Simulation summary

When polar o-HfO₂ with 12.5% of the cations replaced by Gd and 3.12% of the O sites left vacant as compensation (single-domain (001) epitaxial film at -2% in-plane biaxial strain, single Hf₂₈Gd₄O₆₂ SQS, 1 ∥ long axis, 3 ∥ polarization defined relative to the fluorite phase) is calculated with r²SCAN+rVV10, the clamped-ion elastic constant C33 is 454 GPa.
When Al-N cleavage by HF₂⁻(aq) in a model of AlN in alkali (cluster: [Al(OH)₃-NH₂]⁻) (with 3 extra explicit water molecules and 1 M etchant, route where the new group first attaches to the metal) is calculated with ωB97M-V/C-PCM//B3LYP-D4 (remark: this method missed its lab check; the change with temperature is unreliable; continuum solvation is poor at so high a charge; the metal has fewer neighbors than in many solids, so may react far more easily than its film; the metal may hold too few waters; ωB97M-V's barriers on metals are below measured ones), the log10 of the Eyring rate per bond in s⁻¹ (80 °C, 1 mol/L of etchant) is 10.6.
When the isolated neutral Ne–Ge diatomic system (lowest state found, E(AB) − E(A) − E(B)) is calculated with scalar-relativistic r²SCAN (remark: not checked against measurements), the interaction energy (1.6 Å apart) is 3.200 eV, the interaction energy (1.8 Å apart) is 1.415 eV, the interaction energy (2 Å apart) is 0.615 eV, the interaction energy (2.2 Å apart) is 0.249 eV, the interaction energy (2.4 Å apart) is 0.086 eV and the interaction energy (2.6 Å apart) is 0.016 eV.
We ran rev-vdW-DF2//r²SCAN+rVV10 on the reaction [C5H15N2Si]* + Ru(tmm)(CO)3 → [C5H15N2Si]Ru(tmm)(CO)2* + CO (Ru(tmm)(CO)3 = tricarbonyl(trimethylenemethane)ruthenium) at a full inhibitor layer of tris(dimethylamino)(methyl)silane (bound by SiMe(NMe2)3 + H* → SiC5H15N2* + C2H7N; 1.4 per nm²) on a-SiO₂ (4.1 OH/nm²) (1.45 nm² periodic slab model) (remark: not checked against measurements; one patch of a glass that a learned potential made; the slab has a lower form) and found that its reaction energy (from the separated reactants to the adsorbed products) is 0.70 eV and its reaction energy (from the separated reactants to the separated products) is 0.91 eV.